DFT results

Pd2PtB2 (C2) / r2SCAN / ΔHf: -0.21 eV/atom
ordered Ca2AgIn0.5Ga0.5 (R-3m) / PBEsol / C33: 90.13 GPa / C44: 17.65 GPa / Hill-averaged Poisson ratio: 0.293 / polycrystalline P-wave velocity: 3.835 km/s / transverse elastic wave velocity in the polycrystal: 2.075 km/s / Debye temperature (elastic): 236.4 K